According to r2SCAN, Ir₂Rh₆Nb [No. 12] has a real dielectric function ε1(633 nm) of -21 and an Im(ε) at 633 nm of 37.

At the r2SCAN level, Pd₃Ca₂P [No. 166] shows a real dielectric function ε1(633 nm) of -5.6 and an Im(ε) at 633 nm of 9.6.

At the r2SCAN level, Au₃Pt₅ [No. 65] shows a real dielectric function ε1(633 nm) of -16 and an Im(ε) at 633 nm of 20.

At the r2SCAN level, BeIr₂Gd₂ [No. 71] shows a real dielectric function ε1(633 nm) of 3.8 and an Im(ε) at 633 nm of 13.

According to r2SCAN, Mn₂PrSi₂ [No. 139] has a real dielectric function ε1(633 nm) of 13 and an Im(ε) at 633 nm of 16.

At the r2SCAN level, Bi₂Pt₃S₂ [No. 199] shows a real dielectric function ε1(633 nm) of 3.7 and an Im(ε) at 633 nm of 17.

According to r²SCAN+rVV10, ZrSeI [No. 59] has a real dielectric function ε1(633 nm) of 7.6 and an Im(ε) at 633 nm of 2.4.

According to r2SCAN, GaIn₃Y₄ [No. 123] has a real dielectric function ε1(633 nm) of -3.0 and an Im(ε) at 633 nm of 27.

According to r2SCAN, Al₃Ag₇ [No. 6] has a real dielectric function ε1(633 nm) of -16 and an Im(ε) at 633 nm of 14.

At the r2SCAN level, Al₂ZnAu₄Sr [No. 166] shows a real dielectric function ε1(633 nm) of -7.2 and an Im(ε) at 633 nm of 16.

At the r²SCAN+rVV10 level, La₈GeP₃Te₄ [No. 166] shows a real dielectric function ε1(633 nm) of 6.0 and an Im(ε) at 633 nm of 3.4.

According to r2SCAN, In₁₂CuLa₄ [No. 229] has a real dielectric function ε1(633 nm) of -18 and an Im(ε) at 633 nm of 21.

At the r2SCAN level, AlNb₂Sc [No. 123] shows a real dielectric function ε1(633 nm) of -3.2 and an Im(ε) at 633 nm of 24.

At the r2SCAN level, Mg4RhAu2 [R-3m] shows a real dielectric function ε1(633 nm) of -9.4 and an Im(ε) at 633 nm of 19.

According to r2SCAN, GaCu₁₁ [No. 65] has a real dielectric function ε1(633 nm) of -12 and an Im(ε) at 633 nm of 6.0.

According to r2SCAN, NbScSb [No. 139] has a real dielectric function ε1(633 nm) of -2.5 and an Im(ε) at 633 nm of 21.